Simulation summary

- B2 AlIr(110) slab, 10.6 Å film: GGA-PBEsol surface energy γ 2.10 J m⁻²
- Al₂GaCaAs(11-20) slab in P3m1, 6.3 Å film: LDA (remark: doubtful: it includes the strain energy of another functional's geometry) surface energy γ 0.91 J m⁻²
- InSe in Pnnm, (010) surface, 5.6 Å film: GGA-PBE surface energy γ 0.47 J m⁻²
- Al₆P₄SbAs(010) slab in Cm, 6.0 Å film: PET-MAD-S 1.6 (machine-learned potential) surface energy γ 1.00 J m⁻²
- PdCoGe(100) slab in P4/nmm, 5.4 Å film: PET-OMat-S (machine-learned potential) surface energy γ 1.49 J m⁻²
- FeSi2 in Fm-3m, (111) surface, 6.2 Å film: GGA-PBE surface energy γ 1.31 J m⁻²
- 1H-AlCaSi(11-20) slab, 8.4 Å film: GGA-PBEsol (remark: doubtful: it includes the strain energy of another functional's geometry) surface energy γ 1.14 J m⁻²
- Pb7S6Se in C2/m, (110) surface, 8.3 Å film: r2SCAN+rVV10 surface energy γ 0.52 J m⁻²
- matlockite-type BaFCl(100) slab in P4/nmm, 4.4 Å film: PET-OMAD-S (machine-learned potential) surface energy γ 0.33 J m⁻²
- LaCuOS in P4/nmm, (100) surface, 6.0 Å film: MACE-MPA-0+D3(BJ) (machine-learned potential) surface energy γ 1.19 J m⁻²
- Al₃GaPSb₃(010) slab in Cm, 6.3 Å film: GGA-PBEsol surface energy γ 0.66 J m⁻²
- tungsten phosphide(110) slab in I4₁md, 3.4 Å film: PET-OMat-S (machine-learned potential) surface energy γ 1.86 J m⁻²
- NaCl-type barium oxide(110) slab, 9.8 Å film: AM05 surface energy γ 0.95 J m⁻²
- Pb₂K₂Si₂O₇(10-10) slab in P-3, 9.9 Å film: GGA-PBEsol (remark: doubtful: it includes the strain energy of another functional's geometry) surface energy γ 0.46 J m⁻²
- VYSi₂(010) slab in Pmc2₁, 10.7 Å film: SevenNet-l3i5 (machine-learned potential) surface energy γ 1.33 J m⁻²
- CuPt-ordered Ga₂AsSb(11-20) slab in R3m, 10.4 Å film: PET-MAD-S 1.6 (machine-learned potential) surface energy γ 0.57 J m⁻²